First-principles data

## initially clean rutile TiO₂(110) with 5.2 O atoms per nm² each replaced by 2 F atoms, reaction O(surface) + 2 HF(g) → 2 F(surface) + H2O(g), surface area of 1.15 nm² per cell
r2SCAN+rVV10 results
remark: not checked against measurements; sensitive to the slab's thickness
mean energy change of the reaction on going from zero to this coverage: -1.56 eV
coverage-averaged reaction energy, 3.5 nm⁻² → this coverage: -1.16 eV

## a-Si₃N₄ with mixed NH₂/NH termination (restructured, HCl uptake of 5.2 molecules nm⁻²), reaction HCl(g) → HCl(surface, split or whole), surface area of 1.16 nm² per cell
r2SCAN+rVV10 results
remark: not checked against measurements; a rebuilt layer, which a real surface needn't reach; its edge-sharing tetrahedra may be unusually reactive; one patch of a glass that a learned potential made
mean energy change of the reaction on going from zero to this coverage: -1.50 eV
coverage-averaged reaction energy, 3.4 nm⁻² → this coverage: -1.12 eV

## initially unpassivated tungsten (110) surface with oxygen adsorbed to an areal density of 10.6 atoms/nm², reaction H2O(g) → O(surface) + H2(g), surface area of 0.85 nm² per cell
rev-vdW-DF2//r2SCAN+rVV10 results
remark: r2SCAN+rVV10 missed its lab check
mean energy change of the reaction on going from zero to this coverage: -1.79 eV

## rearranged model of amorphous InGaZnO₄ with OH termination in which fluorine replaces 3.4 OH groups per square nanometer, reaction OH(surface) + HF(g) → F(surface) + H2O(g), surface area of 1.16 nm² per cell
RPBE//r2SCAN+rVV10 results
remark: not checked against measurements; one patch of a glass that a learned potential made
mean energy change of the reaction on going from zero to this coverage: -0.34 eV
coverage-averaged reaction energy, 1.7 nm⁻² → this coverage: -0.16 eV

## initially bare bixbyite In2O3(111), after replacing 6.8 O per nm² by S, reaction O(surface) + H2S(g) → S(surface) + H2O(g), surface area of 1.78 nm² per cell
RPBE//r2SCAN+rVV10 results
remark: not checked against measurements
mean energy change of the reaction on going from zero to this coverage: -0.69 eV
coverage-averaged reaction energy, 5.1 nm⁻² → this coverage: -0.20 eV

## restructured clean m-HfO₂(001) after adsorption of 0.9 HBr molecules per nm², reaction HBr(g) → HBr(surface, split or whole), surface area of 1.05 nm² per cell
RPBE//r2SCAN+rVV10 results
remark: not checked against measurements
mean energy change of the reaction on going from zero to this coverage: -1.92 eV

## initially unpassivated copper (111) surface with bromine adsorbed to an areal density of 18.2 atoms/nm², reaction 1/2 Br2(g) → Br(surface), surface area of 0.66 nm² per cell
rev-vdW-DF2//r2SCAN+rVV10 results
remark: r2SCAN+rVV10 missed its lab check; a rebuilt layer, which a real surface needn't reach
mean energy change of the reaction on going from zero to this coverage: -0.95 eV
coverage-averaged reaction energy, 13.7 nm⁻² → this coverage: -0.33 eV

## initially bare Ni(100), after adsorbing 8.3 N per nm², reaction NH3(g) → N(surface) + 3/2 H2(g), 0.96 nm² cell
rev-vdW-DF2//r2SCAN+rVV10 results
remark: r2SCAN+rVV10 missed its lab check; its electronic state is in doubt
mean energy change of the reaction on going from zero to this coverage: -0.06 eV

## slab of Si₀.₅Ge₀.₅(100)-(2×1) with each dimer atom's dangling bond saturated by one H and a further 19.6 O atoms adsorbed per nm², reaction H2O(g) → O(surface) + H2(g), surface area of 1.23 nm² per cell
rev-vdW-DF2//r2SCAN+rVV10 results
remark: r2SCAN+rVV10 missed its lab check on metals; a rebuilt layer, which a real surface needn't reach; one random arrangement of the alloy
mean energy change of the reaction on going from zero to this coverage: -1.19 eV

## Cl/TiN(100) with 16.8 Cl atoms nm⁻² adsorbed on the originally clean surface, reaction Cl(g) → Cl(surface), surface area of 0.71 nm² per cell
rev-vdW-DF2//r2SCAN+rVV10 results
remark: not checked against measurements; a rebuilt layer, which a real surface needn't reach; the slab may be too thin
mean energy change of the reaction on going from zero to this coverage: -2.94 eV

## silicon (100)-(2×1) with a single hydrogen on each dimer atom, after adsorbing 2.5 HF per square nanometre, reaction HF(g) → HF(surface, split or whole), surface area of 1.18 nm² per cell
r2SCAN+rVV10 results
remark: this method missed its lab check on metals; a rebuilt layer, which a real surface needn't reach
mean energy change of the reaction on going from zero to this coverage: -1.37 eV
coverage-averaged reaction energy, 1.7 nm⁻² → this coverage: -1.22 eV

## hydroxylated m-ZrO₂(1̄11) (4.5 bridging OH/nm²) after adsorption of 3.0 HF/nm², reaction HF(g) → HF(surface, split or whole), surface area of 1.33 nm² per cell
rev-vdW-DF2//r2SCAN+rVV10 results
remark: not checked against measurements; a rebuilt layer, which a real surface needn't reach
mean energy change of the reaction on going from zero to this coverage: -1.63 eV
coverage-averaged reaction energy, 1.5 nm⁻² → this coverage: -1.62 eV

## initially unpassivated molybdenum (100) surface with nitrogen adsorbed to an areal density of 1.3 atoms/nm², reaction NH3(g) → N(surface) + 3/2 H2(g), surface area of 0.79 nm² per cell
rev-vdW-DF2//r2SCAN+rVV10 results
remark: r2SCAN+rVV10 missed its lab check; r2SCAN+rVV10's magnetism here may be an artefact
mean energy change of the reaction on going from zero to this coverage: -1.57 eV

## Cl/InP(110) with 1.4 Cl atoms nm⁻² adsorbed on the originally clean surface, reaction 1/2 Cl2(g) → Cl(surface), surface area of 1.47 nm² per cell
HSE06//r2SCAN+rVV10 results
remark: r2SCAN+rVV10 missed its lab check on metals
mean energy change of the reaction on going from zero to this coverage: -1.49 eV

## initially bare α-Al2O3(0001), after replacing 7.3 O per nm² by 2 Cl each, reaction O(surface) + Cl2(g) → 2 Cl(surface) + 1/2 O2(g), 1.37 nm² cell
rev-vdW-DF2//r2SCAN+rVV10 results
remark: not checked against measurements; a rebuilt layer, which a real surface needn't reach
mean energy change of the reaction on going from zero to this coverage: 0.21 eV

## initially bare α-quartz SiO2(0001), closed by siloxane bridges, after adsorbing 0.7 HF per nm², reaction HF(g) → HF(surface, split or whole), 1.44 nm² cell
r2SCAN+rVV10 results
remark: not checked against measurements; a rebuilt layer, which a real surface needn't reach
mean energy change of the reaction on going from zero to this coverage: -1.40 eV

## initially bare RuAl(110), after adsorbing 8.0 O per nm², reaction H2O(g) → O(surface) + H2(g), 1.00 nm² cell
r2SCAN+rVV10 results
remark: this method missed its lab check; a rebuilt layer, which a real surface needn't reach; r2SCAN+rVV10's magnetism here may be an artefact
mean energy change of the reaction on going from zero to this coverage: -1.27 eV

## initially unpassivated aluminum (110) surface with bromine adsorbed to an areal density of 1.1 atoms/nm², reaction Br(g) → Br(surface), surface area of 0.90 nm² per cell
r2SCAN+rVV10 results
remark: this method missed its lab check
mean energy change of the reaction on going from zero to this coverage: -3.38 eV

## Br-adsorbed NiSi(010) (0.9 atoms/nm² on the bare surface, Pnma setting with b shortest), reaction 1/2 Br2(g) → Br(surface), surface area of 1.13 nm² per cell
RPBE//r2SCAN+rVV10 results
remark: not checked against measurements; the starting surface has a lower form
mean energy change of the reaction on going from zero to this coverage: -1.69 eV

## hydroxylated wurtzite-structure ZnO(0001) with 5.6 bridging OH per nm², following replacement of 5.5 OH per nm² with Cl, reaction OH(surface) + 1/2 Cl2(g) → Cl(surface) + 1/2 O2(g) + 1/2 H2(g), surface area of 1.08 nm² per cell
RPBE//r2SCAN+rVV10 results
remark: not checked against measurements; the polar slab has an unscreened field
mean energy change of the reaction on going from zero to this coverage: 0.58 eV

## initially unpassivated silver (111) surface with chlorine adsorbed to an areal density of 10.4 atoms/nm², reaction HCl(g) → Cl(surface) + 1/2 H2(g), surface area of 0.86 nm² per cell
RPBE//r2SCAN+rVV10 results
remark: r2SCAN+rVV10 missed its lab check; a rebuilt layer, which a real surface needn't reach
mean energy change of the reaction on going from zero to this coverage: -0.03 eV

## initially unpassivated iridium (111) surface with hydrogen adsorbed to an areal density of 3.9 atoms/nm², reaction 1/2 H2(g) → H(surface), surface area of 0.76 nm² per cell
RPBE//r2SCAN+rVV10 results
remark: r2SCAN+rVV10 missed its lab check
mean energy change of the reaction on going from zero to this coverage: -0.39 eV
coverage-averaged reaction energy, 1.3 nm⁻² → this coverage: -0.41 eV

## Cl/GaAs(110) with 11.8 Cl atoms nm⁻² adsorbed on the originally clean surface, reaction 1/2 Cl2(g) → Cl(surface), surface area of 1.35 nm² per cell
RPBE//r2SCAN+rVV10 results
remark: r2SCAN+rVV10 missed its lab check on metals; a rebuilt layer, which a real surface needn't reach
mean energy change of the reaction on going from zero to this coverage: -1.24 eV
coverage-averaged reaction energy, 8.9 nm⁻² → this coverage: -0.68 eV

## initially clean diamond(100)-(2×1) with symmetric dimers after adsorption of 23.7 F atoms per nm², reaction 1/2 F2(g) → F(surface), surface area of 1.01 nm² per cell
r2SCAN+rVV10 results
remark: this method missed its lab check on metals; a rebuilt layer, which a real surface needn't reach; r2SCAN+rVV10's magnetism here may be an artefact
mean energy change of the reaction on going from zero to this coverage: -3.12 eV
coverage-averaged reaction energy, 19.8 nm⁻² → this coverage: -2.84 eV